{"formula": "nickel beryllium silicide (Ni2Be3Si)", "sg": "R3m", "case": "(11-20)-oriented surface, spin-unpolarized", "xc": "r2SCAN", "surface energy per unit area [J/m²]": 2.05}